TaV2Mn (Immm); r²SCAN; V/N: 13.7 Å^3/atom
ZnTiIrGa (F-43m); MACE-MPA-0 (machine-learned potential) (remark: without LO-TO splitting); highest optical phonon frequency at Γ: 225 cm-1